Simulation summary

two-step (AB) thermal ALD of Ru on single-crystal Ru(10-11), A = RuO4, B = HCOOH (doses: 10 Pa for 2 s then 100 Pa for 10 s, with 5 s purges) was studied in a mean-field microkinetic model on r2SCAN+rVV10//rev-vdW-DF2 (worse than guessing on published processes) (remark: this model missed its lab check; no growth of Ru, with solid RuO2 favoured; that may be false, as this functional puts deposition too far uphill), where its net Ru growth per cycle at 100 °C equals 0.00 atoms/nm², its net Ru growth per cycle at 200 °C equals 0.00 atoms/nm², its net Ru growth per cycle at 300 °C equals 0.00 atoms/nm² and its net Ru growth per cycle at 400 °C equals 0.11 atoms/nm².